Simulation summary

## Pt(CH3)2(CO)2/SiH2I2 thermal ALD process for PtSi on Si-terminated PtSi(011) (b < a < c), doses: 10 Pa for 2 s then 100 Pa for 10 s, with 5 s purges
a mean-field microkinetic model on RPBE//rev-vdW-DF2 (worse than guessing on published processes) results
remark: this model missed its lab check; growth from the precursor alone may be false; the model has no sink for the precursor's carbon, so any that stays limits growth; saturation is unsure, as dense layers rebuild the surface; no growth of PtSi, with solid C favoured; that may be false, as this functional puts deposition too far uphill; not yet steady
net Pt growth per cycle (300 °C): 0.058 atoms/nm²
net Si growth per cycle (300 °C): 0.0071 atoms/nm²